DFT results

crystal	case	theory	average DOS within approximately ±0.4 eV of the Fermi level [states/eV per atom]
L10 AuCu	Ga(Cu) center, 1 in 16	BEEF-vdW	0.296